DFT results

Task: estimate the LDA result for Ti4S3O3 (C2) (remark: doubtful: it includes the strain energy of another functional's geometry).
Answer: mixing energy relative to Ti2O3 and Ti2S3 in the Immm structure 184.2 meV/atom